At the r2SCAN + spin-orbit coupling level, Bi2Sn3S6 (space group C2/m) shows a spin-orbit-induced spin splitting in the valence band of 0.00 meV, a spin-splitting parameter α of the valence band of 0.00 eV Å, a conduction-band spin splitting Δc of 0.00 meV and a SOC-induced spin-splitting parameter α (conduction band) of 0.00 eV Å.
According to r2SCAN+rVV10, Cl1 N1 Pa1 (space group Pmmn) has an average volume per atom of 22.6 Å³ per atom.
According to HSE06 hybrid DFT, Ag1 Li1 Se1 (space group Fddd) has a calculated bandgap of 2.37 eV.
According to r2SCAN + spin-orbit coupling, Mg31 O32 Zn1 (space group Pm-3m) has a spin-orbit-induced spin splitting in the valence band of 0.00 meV, a spin-splitting parameter α of the valence band of 0.00 eV Å, a conduction-band spin splitting Δc of 0.00 meV and a SOC-induced spin-splitting parameter α (conduction band) of 0.00 eV Å.
At the r2SCAN+rVV10 level, In1 Mn1 Sc1 Se3 (space group Cmcm) shows a compression modulus of 32 GPa.
According to HSE06 hybrid DFT, Bi2 Pu1 Rb3 Te6 (space group C2/m) has a calculated direct band gap of 2.26 eV.
At the r2SCAN+rVV10 level, C18H24CuN6O6 (space group P-1) shows an electric field gradient Vzz at Cu of -2.65 ×10²¹ V/m², an EFG asymmetry (Cu) of 0.59, a magnitude of e²qQ/h at the Cu site of 14.1 MHz and a highest Cu NQR frequency of 7.46 MHz.
At the r2SCAN meta-GGA level, La4 Pd12 Sn1 (space group Im-3m) shows a reflectance at 450 nm of 50 %, a reflectance at 550 nm of 47 %, a reflectance at 633 nm of 44 % and a reflectance at 650 nm of 44 %.
At the r2SCAN+rVV10 level, Br6 Rb2 Sn1 Zn1 (space group R-3) shows an energy separation between the two highest valence bands of 1.19 eV.
At the r2SCAN meta-GGA level, Cs3 Dy1 F6 (space group C2/m) shows a DOS effective mass md* of the conduction band of 0.50 m0, an effective conduction band density of states (300 K) of 8.8e+18 cm⁻³, a ΔE to next CB of 1.41 eV, a hole effective mass mh* of 7.8 m0, a hole DOS effective mass of 9.4 m0 and an effective DOS Nv (T = 300 K) of 7.2e+20 cm⁻³.
According to r2SCAN meta-GGA, Co2 Ga3 Hf3 Rh1 (space group P-62m) has an average volume per atom of 15.6 Å³ per atom.
At the r2SCAN meta-GGA level, Cd1 Pb1 Yb2 (space group Fm-3m) shows a ħω_p of 3.21 eV, a vF,rms of 4.59 ×10⁵ m/s and a product of resistivity and mean free path of 25.5 ×10⁻¹⁶ Ω m².